Formula	System	Theory	Result
the second transition state in the aqueous oxidation of the Si-Si bond of SiF3-SiH3 (a cluster model of silicon) by H2O2 with HF	3 further explicit waters, etchant at 1 mol/L, its parts already together, multistep oxidation; at this point: 2 Si-O bonds form, Si-Si breaks, O-O breaks and H transfer	B3LYP-D4/C-PCM	Si(central)–Si(leaving) bond length 2.444 Å; imaginary frequency (absolute value) 404 cm⁻¹
first transition state in the aqueous oxidation of the Si-Si bond of SiH(SiH3)(OH)-SiH3 (a cluster model of silicon) by peracetic acid with HF	3 further explicit waters, etchant at 1 mol/L, its parts already together, multistep oxidation; at this point: Si-O forms and H transfer	B3LYP-D4/C-PCM	Si(central)–Si(leaving) bond length 2.349 Å; imaginary frequency (absolute value) 102 cm⁻¹; r(Si–O, forming) 2.082 Å; angle of the bond being formed to the leaving-group bond 87 degrees
intermediate in the aqueous oxidation of the Si-Si bond of SiF3-Si(GeH3)3 (a cluster model of SiGe) by HO2⁻	3 further explicit waters, etchant at 1 mol/L, multistep oxidation; at this point: adduct	B3LYP-D4/C-PCM	Si(central)–Si(leaving) bond length 2.366 Å; length of the new Si-O bond 1.767 Å; angle between the newly bound group and the leaving group at the reaction center 85 degrees
Ta((CH3)3CN)(N(CH3)2)3 + Si2H6 → Ta(SiH3NC(CH3)3)(N(CH3)2)3(SiH3) (addition, gas phase)	-	ωB97X-D3(BJ)	cleaved Si-Si bond distance in the product 5.57 Å; Mayer bond order of the broken Si–Si bond in the product 0.00; length of the newly formed Ta–Si bond in the product 2.63 Å; Ta-Si Mayer BO (bond formed, product) 1.00; length of the newly formed Si–N bond in the product 1.72 Å; Si-N Mayer BO (bond formed, product) 1.05
first intermediate in the aqueous cleavage of the Si-Si bond of SiH3-SiH3 (a cluster model of silicon) by NH2O⁻	3 further explicit waters, etchant at 1 mol/L, associative path; at this point: adduct	B3LYP-D4/C-PCM	Si(central)–Si(leaving) bond length 2.356 Å; length of the new Si-O bond 1.948 Å; angle between the newly bound group and the leaving group at the reaction center 93 degrees
the first transition state in the aqueous oxidation of the Si-Si bond of Si(NH2)3-SiH3 (a cluster model of silicon-rich nitride) by peracetic acid	3 further explicit waters, etchant at 1 mol/L, multistep oxidation; at this point: Si-O forms	B3LYP-D4/C-PCM	Si(central)–Si(leaving) bond length 2.341 Å; imaginary frequency (absolute value) 87 cm⁻¹; r(Si–O, forming) 2.364 Å; angle of the bond being formed to the leaving-group bond 83 degrees
first transition state in the aqueous oxidation of the Si-Si bond of SiF2-Si on an edge of a ten-atom cage cut from silicon and capped with H, as on a (100) face (a cluster model of silicon) by H2O2 with HCl	3 further explicit waters, etchant at 1 mol/L, its parts already together, multistep oxidation; at this point: Si-O forms and H transfer	B3LYP-D4/C-PCM	Si(central)–Si(leaving) bond length 2.363 Å; imaginary frequency (absolute value) 490 cm⁻¹; r(Si–O, forming) 2.002 Å; angle of the bond being formed to the leaving-group bond 85 degrees
second transition state in the aqueous cleavage of the Si-Si bond of Si(OH)F-Si on an edge of a ten-atom cage cut from silicon and capped with H, as on a (100) face (a cluster model of silicon) by water (helped by NH3)	3 further explicit waters, etchant at 1 mol/L, associative path; at this point: Si-Si breaks	B3LYP-D4/C-PCM	Si(central)–Si(leaving) bond length 2.997 Å; imaginary frequency (absolute value) 73 cm⁻¹
second intermediate in the aqueous cleavage of the Si-Si bond of Si(OH)3-SiH2PH2 (a cluster model of phosphorus-doped silicon) by HF2⁻	3 further explicit waters, etchant at 1 mol/L, associative path; at this point: with the bond broken and a new group on the center	B3LYP-D4/C-PCM	Si(central)–Si(leaving) bond length 5.106 Å; length of the new Si-F bond 1.612 Å; angle between the newly bound group and the leaving group at the reaction center 124 degrees